DFT results

With r2SCAN+rVV10, we obtain for the reaction F* + H* → HF(g) (recombinative desorption) at the two atoms of one dimer (Ge-F and Ge-H) on otherwise Cl-covered Si(001)-2×1 (2.36 nm² cell) a F-H distance at the transition state (a bond that the reaction forms) of 1.22 Å, a Ge-H distance at the transition state (a bond that the reaction breaks) of 1.83 Å, a Ge-F distance at the transition state (a bond that the reaction breaks) of 1.99 Å and a lower bound on the transition state's imaginary frequency of 1090 cm-1.